Computed values

According to DFT (r2SCAN), beta-platinum(IV) oxide(210) surface has a surface energy of 1.8 J/m2.